Simulation summary

Crystal; Symmetry; Functional; Result
Sr3YSe4; Cmmm; r²SCAN+rVV10; "average Bader volume per Sr atom 19.1 Å^3; average Bader volume per Y atom 16.8 Å^3; average Bader volume per Se atom 37.8 Å^3"
SrLa2Pt; R3m; DFT (r2SCAN); "average Bader volume per Sr atom 44.7 Å^3; average Bader volume per La atom 37.7 Å^3; average Bader volume per Pt atom 38.4 Å^3"